crystal  symmetry  case  theory  work function [eV]
Tb-Ni-Sn compound Tb2Ni2Sn  Immm  (0 1 0)-oriented surface, ISPIN = 1  r2SCAN  3.86
Y-Re-Al compound Y2ReAl3  P63/mmc  (10-10)-oriented surface  r2SCAN+rVV10  3.20
La4Ge5Si2  P2/m  (10-1) surface  r2SCAN  3.67
zirconium silicide (Zr3Si)  P42/n  (0 0 1)-oriented surface  r2SCAN  3.78
Li-Ag-Sn compound Li3Ag3Sn  P63/m  (41-50)-oriented surface  r2SCAN+rVV10  3.41
Y-Pt-Ag compound Y3PtAg2  P4/mmm  (1 0 3)-oriented surface  r2SCAN  3.29
TaTe3  Cmcm  (010) surface  r2SCAN+rVV10  4.97
molybdenum platinum silicide (MoPt3Si4)  Pnma  (1 1 8)-oriented surface  PBEsol  4.93